Calculated properties

an NbOI2-type monolayer of TaOCl2, relaxed from a polar start; r²SCAN+rVV10 (remark: this method missed its lab check; it has no polar well); polar displacement of the metals along the metal-oxygen chain axis 0.000 Å
2D TiOBr2 (monolayer, NbOI2 prototype), relaxed from a polar start; DFT (LDA) (remark: the same calculation in r2SCAN+rVV10 missed its lab check); polar displacement of the metals along the metal-oxygen chain axis 0.133 Å